Task: estimate the DFT (PBEsol) result for L10 PtNi (space group P4/mmm) (at 4 GPa).
Answer: length of lattice vector a 2.669 Å, lattice parameter c 3.523 Å, density 16.79 g cm⁻³, nearest-neighbor distance averaged over all atoms 2.582 Å, shortest center-to-vertex distance in the Ni coordination polyhedron 2.582 Å and longest Ni–X distance (X = first-shell neighbor) 2.669 Å

Task: estimate the DFT (PBEsol) result for ordered Ga0.25Al0.75N (space group #215) (at 16 GPa).
Answer: length of lattice vector a 4.307 Å, density 4.295 g cm⁻³, nearest-neighbor distance averaged over all atoms 1.859 Å, shortest center-to-vertex distance in the Ga coordination polyhedron 1.905 Å, longest Ga–X distance (X = first-shell neighbor) 1.905 Å and volume change -6.769 %

Q: What does PBE+D3(BJ) give for W3NbS4Se4 (space group #6)?
A: The length of lattice vector a is 5.637 Å, the lattice constant b is 3.253 Å, the lattice parameter c is 12.34 Å, the density is 7.990 g cm⁻³, the nearest-neighbor distance averaged over all atoms is 2.454 Å and the angle between the a and c axes of the conventional cell is 90.03 °.

Q: What does DFT (PBEsol) give for MnVC2 (space group P-6m2) (-3% uniaxial strain along [0001])?
A: The length of lattice vector a is 2.708 Å, the lattice parameter c is 5.125 Å, the density is 6.627 g cm⁻³, the nearest-neighbor distance averaged over all atoms is 1.997 Å, the shortest center-to-vertex distance in the Mn coordination polyhedron is 1.971 Å and the longest Mn–X distance (X = first-shell neighbor) is 1.971 Å.